Calculated properties

clean (100) surface of TiN, one impact of a neutral 15 eV Ar atom, incident along the normal, aimed at a point 0.1 Å from the highest Ti atom, on a line that passes 0.10 Å from Ti 0.2 Å below the top and 0.10 Å from N 2.2 Å below the top, slab at 0 K
functional: r2SCAN molecular dynamics
remark: one trajectory, not a mean
kinetic energy of the atoms that stay (at the run's end, after 214 fs): 4.88 eV
gain in potential energy (at the run's end, after 214 fs): 4.82 eV
energy carried off by the damping that stands for the surrounding solid (at the run's end, after 214 fs): 2.81 eV

Si(111), with one H on each top Si atom, after 5.2 exchanges per nm² of H for Cl, one impact of a neutral 25 eV Ar atom, incident along the normal, aimed at a point 0.1 Å from the highest Si atom, on a line that passes 0.10 Å from H 1.5 Å above the top and 0.10 Å from Si at the top, slab at 0 K
functional: r2SCAN molecular dynamics
remark: one trajectory, not a mean
kinetic energy of the atoms that stay (at the run's end, after 374 fs): 1.79 eV
gain in potential energy (at the run's end, after 374 fs): 11.07 eV
energy carried off by the damping that stands for the surrounding solid (at the run's end, after 374 fs): 5.25 eV